Compound; Space group; System; Method; Remark; Result
gaseous CoCl(CO); -; name: carbonylchlorocobalt; ωB97M-V//ωB97X-D3(BJ); not checked against measurements; "vertical ionization energy 9.24 eV; adiabatic ionization energy 8.76 eV"
α-cristobalite SiO2(101) surface with 4.9 single silanol groups per nm²; -; "surface O atom (bonded to Si, and to Zr of the adsorbate; 0.2 Å below the adsorbate-free surface's top heavy atom) beside the adsorbed product of the step O-H* + ZrCp(NMe2)3 → O-Zr(C5H5)(NMe2)2* + HNMe2, adsorbate coverage of 0.61 per nm²"; HSE06 ΔSCF on r2SCAN+rVV10 geometries; "its lab check passed, but had no case like this; the product may have lower forms"; "core-level O 1s binding energy (from the vacuum level of the adsorbate-free surface, calibrated to one measured line) 536.36 eV; core-level O 1s binding-energy shift (relative to the substrate's own line) -1.60 eV"
In-Ga-Zn oxide (amorphous, 2:1:2 metal atomic ratio); -; "In atom (neighbours O at 2.08, 2.09, 2.10 and 2.10 Å; nearest metal Zn at 3.19 Å; 4.7 Å from the defect) at an O vacancy (charge +1; the missing O was bonded to 1 In, 1 Ga and 1 Zn; nearest metals Ga at 1.7 Å, Zn at 2.0 Å, In at 2.1 Å, In at 3.3 Å and Zn at 3.4 Å)"; LAK on r2SCAN geometries; "a learned potential made the glass; the structure isn't a minimum in HSE06; this form is never the stable one in HSE06"; "net s spin on the atom (in its PAW sphere) 0.002 electrons; net p spin on the atom (in its PAW sphere) 0.001 electrons; net d spin on the atom (in its PAW sphere) 0.001 electrons"
gaseous RuI(CO); -; name: carbonyliodoruthenium; PBE0-D3(BJ)//ωB97X-D3(BJ); a ground state's spin is unsure; electronic energy of the doublet relative to the quartet 0.08 eV
amorphous Al2O3 with 7.2 OH per nm²; -; "reaction O-H* + Mo(NMe2)4 → O-Mo(NMe2)3* + HNMe2 (Mo(NMe2)4 = tetrakis(dimethylamido)molybdenum) at a full inhibitor layer of acetylacetone (enol) (bound by Hacac + OH* → C5H7O2* + H2O; 3.6 per nm²), 1.11 nm² cell"; optB88-vdW//r2SCAN+rVV10; "not checked against measurements; a surface atom is drawn up, over an unknown barrier; an unconfirmed saddle; one patch of a glass that a learned potential made; the slab has a lower form"; "transition-state energy (relative to the separated reactants) 2.21 eV; activation barrier (from the adsorbed state) 3.09 eV; shift of the transition-state energy by the inhibitor (inhibited less uninhibited surface, each at its best site) 3.44 eV"
amorphous InGaZnO4; -; "O atom (bonded to 2 In and 1 Ga; 3.46 Å from the defect) at an O vacancy (charge +2; the missing O was bonded to 2 In and 1 Ga; nearest metals Ga at 2.1 Å, In at 2.5 Å, In at 2.5 Å, Ga at 2.6 Å and Ga at 3.3 Å)"; r2SCAN; "not checked against measurements; a learned potential made the glass; without the cell's charged background, about 0.2 eV higher per unit of positive charge; with the core hole its sign may differ"; "initial-state O 1s binding-energy shift (relative to its element's mean in the defect-free film) 0.27 eV; initial-state O 1s binding-energy shift (relative to the same atom without the defect) 0.33 eV"
gaseous SiCl; -; name: chlorosilylidyne radical; ωB97M-V//ωB97X-D3(BJ); not checked against measurements; "vertical ionization energy 7.24 eV; vertical electron affinity 0.94 eV; anion vertical detachment energy 1.26 eV"
carbon-bridged OSG (SiCOH) with bridging CH2:O = 1:3 (model Si32C16O48H32); -; one N2 molecule, most stable site in a single supercell, center 2.8 Å from the nearest unperturbed host atom, shortest guest–host distance d(N–H) = 2.88 Å, static; r2SCAN+rVV10; the glass is a bond-switching model; "harmonic wavenumber of the guest with the glass held still (highest mode) 2500 cm-1; harmonic wavenumber of the guest with the glass held still (2nd highest mode) 110 cm-1; harmonic wavenumber of the guest with the glass held still (3rd highest mode) 70 cm-1; harmonic wavenumber of the guest with the glass held still (4th highest mode) 60 cm-1; harmonic wavenumber of the guest with the glass held still (5th highest mode) 50 cm-1; harmonic wavenumber of the guest with the glass held still (6th highest mode) 30 cm-1"
nickel monoaluminide (NiAl); Pm-3m, #221; free-standing wire, 2.14 nm across and running along [100],, 88 atoms/cell, cell formula Al44Ni44, 300 K, I ∥ wire axis; r2SCAN; "not checked against measurements; the k-mesh may miscount a channel"; "ballistic conductance 39.6 G₀; ballistic conductance per cross-sectional area 0.851 ×10¹⁵ S/m²; ratio to the bulk's ballistic conductance per area 0.861; ratio to the bulk's conductivity (at the same constant relaxation time) 0.561"
free pair of neutral magnesium and arsenic atoms; -; lowest state found, referenced to the free atoms; scalar-relativistic MP2; "not checked against measurements; less sure, as one determinant describes the pair poorly"; "interaction energy (0.2 Å apart) 7592.7 eV; interaction energy (2.2 Å apart) 0.242 eV"
cluster of 4 Mo atoms on the clean Ti termination of TiN(111); -; most stable structure located, not reacted with the substrate; PBEsol; "the same calculation in r2SCAN+rVV10 missed its lab check; includes a change of the slab's own moment; the slab's magnetism may be an artefact"; "energy per atom relative to the bulk metal 1.05 eV; binding energy per atom against free atoms (positive if bound) 6.07 eV; energy to split into adsorbed clusters of 2 and 2 atoms 0.86 eV"
Si(100)-(2×1) with 0.5 ML NH2 and 0.5 ML H (one of each on every dimer, NH2 all on one side of the row); -; "band of the bend of NH bonded to Hf and Si (the higher in wavenumber of 2 such; one mode per cell) at the reacting site after the step N-H* + HfCl4 → N-HfCl3* + HCl, cell area 1.2 nm²"; r2SCAN+rVV10; the product may have lower forms; harmonic wavenumber 989 cm-1
aqueous conversion of [Cu(SO4)(OH)(H2O)3]⁻ (square pyramidal, doublet, ligand bound by 1 sulfuryl O) to [Cu(SO4)(OH)(H2O)2]⁻ (square planar, doublet, ligand bound by 1 sulfuryl O); -; "balanced by liquid water; ligand, in any protonation state: sulfate"; r2SCAN-D4/SMD//B3LYP-D4 with no outer waters; not checked against measurements; standard Gibbs energy change at 25 °C 7.2 kJ/mol
gas-phase reaction Hf(CH3O)(MeCp)2(CH3) + cyclo[CH2SiH2CH2SiH2] → Hf(CH2SiH2CH2SiH2CH3)(CH3O)(MeCp)2; -; "second reactant: a molecular model of a carbosilane ring of two Si; surface modeled: a low-k organosilicate"; ωB97X-D3(BJ); -; "Hirshfeld charge on the Hf in the product 0.56 e; Hirshfeld charge on the Si at the reaction site in the product 0.33 e"
gas-phase dissociation GaCl3(NMe3)⁺ (in loosely held pieces) → GaCl2(NMe3)⁺ + Cl; -; -; ωB97M-V//ωB97X-D3(BJ); not checked against measurements; dissociation energy at 0 K 1.78 eV
MoO2Cl2 adsorbed on fluorinated monoclinic HfO2(001), with 7.6 bridging F per nm²; -; coverage 0.95 per nm², intact; r2SCAN+rVV10; "partly dissociated, with a bond stretched by over 18%; one of several forms of this termination; the surface is metastable, as it has a lower form"; "deformation energy of the surface 1.38 eV; deformation energy of the adsorbate 2.03 eV; interaction energy of the deformed adsorbate and surface -5.63 eV; nonlocal dispersion term of the adsorption energy -0.51 eV; zero-point energy change on adsorption 0.04 eV; highest harmonic wavenumber of the adsorbate 1045 cm-1"